Computed values

crystal & system & theory & remark & number of back bonds broken in the simulation cell \\
\hline
F-substituted rutile SnO2(110) (initially bare, 3.1 O/nm² replaced, 2 F per O) & simulation cell with a 1.29 nm² cross-section parallel to the surface & r2SCAN+rVV10 & sensitive to the slab's thickness & 0 \\
GaN(10-10) whose top Ga and N atoms carry one OH and one H respectively, after adsorbing 2.0 HCl per nm² & simulation cell with a 0.99 nm² cross-section parallel to the surface & r2SCAN+rVV10 & - & 0 \\
H-saturated Si(110) (one H bonded to each top Si atom) after 3.2 HCl per nm² have been adsorbed & simulation cell with a 1.25 nm² cross-section parallel to the surface & r2SCAN+rVV10 & a rebuilt layer, which a real surface needn't reach & 5 \\
bare ZrO2(001) (monoclinic, rearranged, 16.8 HF adsorbed per nm²) & simulation cell with a 1.07 nm² cross-section parallel to the surface & r2SCAN+rVV10 & a rebuilt layer, which a real surface needn't reach & 14 \\
initially bare Ir(100), after adsorbing 10.2 O per nm² & 1.18 nm² cell & r2SCAN+rVV10 & a rebuilt layer, which a real surface needn't reach & 8 \\
MgO(111) (hydroxylated, initial bridging OH: 13.1 nm⁻², HCl adsorbed: 2.2 nm⁻²) & simulation cell with a 0.92 nm² cross-section parallel to the surface & r2SCAN+rVV10 & - & 0 \\
AlN(0001) with 75% of the surface Al atoms terminated by OH and 25% by H2O, after adsorption of 1.0 HCl/nm² & simulation cell with a 1.00 nm² cross-section parallel to the surface & r2SCAN+rVV10 & a rebuilt layer, which a real surface needn't reach; the polar slab has an unscreened field; the starting surface has a lower form & 3 \\
initially bare Rh(100), after adsorbing 10.5 N per nm² & 1.15 nm² cell & r2SCAN+rVV10 & a rebuilt layer, which a real surface needn't reach; its electronic state is in doubt; r2SCAN+rVV10's magnetism here may be an artefact & 8 \\
initially clean Co(0001) after adsorption of 9.5 Cl atoms per nm² & simulation cell with a 0.63 nm² cross-section parallel to the surface & r2SCAN+rVV10 & - & 0 \\